DFT results

[hybrid DFT (HSE06)] rhombohedral TaHf₂VC₄ [R3̄m], (112̄0)-oriented surface, 4.7 Å film: calculated E_gap = 0.00 eV
[hybrid DFT (HSE06)] Nb2S [C2/m], (100) surface, 6.8 Å film: electron work function = 3.84 eV
[DFT (r2SCAN)] Cu3AsSe4 [I-42m], Fe substituting for As, 1 in 4: lattice parameter along the a axis = 5.542 angstrom, lattice parameter c = 11.03 angstrom, mean distance between the dopant and its 4 nearest neighbours = 2.372 angstrom, ΔV_atom/V_atom = -1.106 %
[DFT (PBEsol)] MoNb₄Ta₄, film, in (110) orientation,, about 14 Å thick (on the ordered crystal's own axes): calculated E_gap = 0.00 eV
[DFT (r2SCAN)] tetragonal CuPdBaSb₂ [P4/nmm]: mean atomic volume = 24.2 A^3/atom
[PBEsol+DMFT] BaMnRhP2 [F222]: maximum PM-phase persistent d-shell moment = 0.603 μB, maximum instantaneous local moment of a d shell = 2.064 μB, mass enhancement factor = 1.477
[DFT-LDA] tetragonal CuSrGe [P4/nmm], neutral Ge interstitial, 24-atom cell: DOS within ~0.4 eV of EF = 0.423 states/eV per atom
[rVV10] trigonal MoNb₂SnS₈ [P3m1], Sb-on-Nb substitution (site 2 of 2), 1 in 6: lattice parameter along the a axis = 3.444 angstrom, lattice parameter c = 24.39 angstrom, mean distance between the dopant and its 6 nearest neighbours = 2.742 angstrom, ΔV_atom/V_atom = 2.159 %
[hybrid DFT (HSE06)] rhombohedral PbMgS₂ [R3̄m], (112̄0)-oriented surface, 5.8 Å film: calculated Eg^dir = 0.964 eV
[DFT-LDA] tetragonal PbSnGa₂Mg₈ [I4/mmm]: E_f = -0.14 eV atom⁻¹
[hybrid DFT (HSE06)] cubic CaBa₂SeO₆ [Fm3̄m]: calculated Eg^dir = 4.481 eV
[rev-vdW-DF2] rhombohedral Al₄Pt₃Rh [R3], Pd-on-Pt substitution, 1 in 12: DOS within ~0.4 eV of EF = 0.412 states/eV per atom
[DFT (r2SCAN)] orthorhombic BiFe₂SbO₈ [Immm] (remark: not the ground state): DOS within ~0.4 eV of EF = 0.079 states/eV per atom, spin polarization P close to the Fermi level = 79.45 %, GH = 86.55 GPa, isotropic Young's modulus in the Voigt–Reuss–Hill (VRH) scheme = 225.2 GPa, highest spin moment of any atom = 4.090 μB, mixing energy relative to FeBiO₄ and FeSbO₄ in the Cmmm structure = 4.424 meV/atom
[hybrid DFT (HSE06)] tetragonal IrRuLa₂P₂O₂ [P4̄m2], neutral P vacancy defect, 32-atom cell: DOS within ~0.4 eV of EF = 0.118 states/eV per atom
[r2SCAN+D3(BJ)] beta-GaSe [P63/mmc], Ni substituting for Ga, 1 in 16: lattice parameter along the a axis = 3.768 angstrom, lattice parameter c = 15.81 angstrom, mean distance between the dopant and its 4 nearest neighbours = 2.318 angstrom, ΔV_atom/V_atom = -1.175 %
[hybrid DFT (HSE06)] ScTi2NbC4 [Imma]: calculated E_gap = 0.00 eV
[DFT (r2SCAN)] cubic Cu₄RhSc [F4̄3m], neutral Sc-on-Rh antisite, 24-atom cell: average outward relaxation of the first-neighbor shell around the defect = 0.031 angstrom, maximum host-atom displacement = 0.148 angstrom
[DFT (PBEsol)] trigonal Pb₂MgS₂Se [P3̄m1]: GH = 30.77 GPa, isotropic Young's modulus in the Voigt–Reuss–Hill (VRH) scheme = 79.26 GPa, single-crystal elastic constant C11 = 94.09 GPa, single-crystal elastic constant C12 = 41.47 GPa, single-crystal elastic constant C13 = 47.74 GPa
[DFT (PBEsol)] monoclinic ordered CuAlS₁.₅Te₀.₅ [C2]: mean atomic volume = 20.0 A^3/atom
[sX-LDA] rhombohedral Hf₂SnSrO₆ [R3], neutral O vacancy defect (next to 2 Hf and 1 Sn), 30-atom cell: calculated electronic gap between occupied and empty levels = 1.316 eV
[HSEsol+SOC] tetragonal Al₂BaS₄ [I422] (remark: doubtful): CBM effective mass = 0.55 m₀
[hybrid DFT (HSE06)] tetragonal ordered Rb₂S₀.₅Se₀.₅ [P4/mmm], (101)-oriented surface, 13.5 Å film: ionisation energy = 3.46 eV
[DFT-LDA] hexagonal V₂ScB₆ [P6/mmm], neutral B interstitial, 27-atom cell, from the pure elements (remark: doubtful: it includes the strain energy of another functional's geometry): formation energy E_f = 3.21 eV
[DFT (PBEsol)] orthorhombic Al₂CaTe₄ [Cccm], Si-on-Al substitution, 1 in 12: substitution energy = 1.68 eV